DFT results

Formula & Case & Functional & Result \\
\hline
gas-phase ligand exchange Ir(EtCp)(cod) + AlCl3 → Ir(cod)Cl + Al(EtCp)Cl2 & cod: 1,5-cyclooctadiene & ωB97X-D3(BJ) & newly formed Ir–Cl bond distance in product 1 2.29 Å; BO_Mayer(Ir–Cl) of the new bond in product 1 0.84; Hirshfeld stockholder charge on the first product's iridium atom 0.24 e; newly formed Al–C bond distance in product 2 2.18 Å; Mayer bond order of the second product's new aluminum–carbon bond 2.16; Hirshfeld charge on Al in the second product 0.45 e \\
gaseous [IrCl(CO)2]2 & - & PBE0-D3(BJ) & R(Ir-Cl), central atom-ligand 2.381 Å; R(Ir-C), central atom-ligand 1.834 Å; through-space distance between the two central atoms 3.101 Å \\